DFT results

Formula & Space group & Case & Theory & Remark & Result & expt. \\
\hline
ZrTi2Nb2N5 & R3m & -1.2% strain applied along the [0001] axis & PET-MAD-S 1.6 (machine-learned potential) & - & V/N 11 Å³ per atom & - \\
ordered GaTe0.5Se0.5 & P-6m2 & - & DFT-LDA & without LO-TO splitting & highest-frequency Γ mode without LO–TO splitting 304 cm^-1 & - \\
ScPb2TaO6 & Pmm2 & uniaxial ε_[100] = -3%, ε_⊥ = 0 & r2SCAN meta-GGA & - & effective mass of electrons 0.34 m_e & - \\
ordered Ge0.75Si0.25 & P-4m2 & +2% strain applied along the [001] axis & GGA-PBE & - & mean lateral strain ε_lat -0.487 % & - \\
Ge4SSe2Te & Pm & -2.25% strain applied along the [010] axis & GW (G₀W₀@PBE) & - & calculated electronic band gap 0.7 eV & - \\
Mo3CrN4 & P-3m1 & +1.6% strain applied along the [1-100] axis & GGA-PBE & - & D(E) averaged from about 0.2 eV below to about 0.2 eV above E_F 0.580 states/eV per atom & - \\
aluminium antimonide & - & - & GW (G₀W₀@PBE) & - & calculated electronic band gap 1.7 eV & band gap 1.58 eV (zincblende, 300 K) \\
indium trichloride & - & freestanding sheet, in the InBr3 lattice & GGA-PBEsol & doubtful & m_h* (harmonic average over directions) 5.662 m_e & - \\
B4P2AsSb & Pmm2 & -1% strain applied along the [001] axis & r2SCAN meta-GGA & - & lowest ω_opt(Γ) (< 0 if imaginary) 143.0 cm^-1 & - \\
Sr3ZrHf2O9 & P4/mmm & - & PBE0@PBE & - & calculated electronic band gap 6.1 eV & - \\
ScTaO4 & P21 & - & GGA-PBEsol & - & Sc-site bond length averaged over the 7 nearest neighbours 2.153 Å & - \\
PbGaGeH & P3m1 & - & GGA-PBEsol & - & V/N 18 Å³ per atom & - \\